Formula	Space group	Theory	Remark	Mixing enthalpy with respect to Cmmm WAlO4 and Cmmm WAlS4 [meV/atom]
orthorhombic Al2 O3 S5 W2	Imm2, No. 44	DFT-PBEsol	doubtful: the cell and its end members may not have kept one structure	59.91